{"compound": "hcp Zr", "system": "biaxial ε_∥ = +1%, (10-10) plane", "method": "PBE", "calculated band gap [eV]": 0.00, "experimental value": "unstrained Zr (hexagonal, P63/mmc): band gap 0 eV (a metal, no gap)"}
{"compound": "ordered Ba0.5Sr0.5NbO3", "space_group": "Fm-3m, cubic", "method": "LDA", "density of states within about 0.2 eV of the Fermi level [states/eV per atom]": 0.255}
{"compound": "ordered Cd0.25Zn0.75S0.75Te0.125Se0.125", "space_group": "Pm, monoclinic", "system": "biaxial ε_∥ = +2%, (100) plane", "method": "PBEsol", "calculated band gap [eV]": 0.54}
{"compound": "WCo", "space_group": "Pm-3m", "method": "PET-OMat-S (machine-learned potential)", "volume [Å³ per atom]": 13.6}
{"compound": "MgO", "space_group": "Pm-3n", "method": "PBE", "bulk modulus [GPa]": 95, "experimental value": "MgO (phase not stated): bulk modulus 164.58 GPa (single crystal, 77.35 K, adiabatic, ultrasonic)"}
{"compound": "ordered Sr0.5Ca0.5CO3", "space_group": "Pmc21, orthorhombic", "system": "biaxial ε_∥ = +2.25%, (001) plane", "method": "r2SCAN", "calculated smallest direct gap [eV]": 5.486}
{"compound": "Li2NbOsS6", "space_group": "R-3, rhombohedral", "method": "rSCAN", "remark": "doubtful: it includes the strain energy of another functional's geometry", "formation energy [eV per atom]": -0.75}
{"compound": "AlNbTe4", "space_group": "I222", "system": "+4.5% shear strain between [010] and [001]", "method": "optB88-vdW", "calculated smallest direct gap [eV]": 0.570}
{"compound": "ordered Mg0.375Zn0.625O", "space_group": "Cm, monoclinic", "system": "biaxial ε_∥ = -2.25%, (100) plane", "method": "PBEsol", "hole mass (harmonic mean over directions) [m_e]": 0.712, "energy relative to the unstrained cell [meV/atom]": 8.293, "mean in-plane stress, positive in tension [GPa]": -4.922}
{"compound": "NaRu3Si2", "space_group": "P6/mmm, hexagonal", "method": "PBEsol", "volume [Å³ per atom]": 15.8}
{"compound": "C3NbSi2", "space_group": "P3m1, trigonal", "system": "with the lattice vectors of TiSi2C3", "method": "SCAN", "remark": "doubtful: the average over energy may be far from the value at the Fermi level itself, and can even change the other way", "density of states within about 0.4 eV of the Fermi level [states/eV per atom]": 0.246}
{"compound": "N5Sc3Y2", "space_group": "Immm, orthorhombic", "method": "PBEsol", "remark": "without LO-TO splitting", "highest zone-center phonon frequency [cm⁻¹]": 611}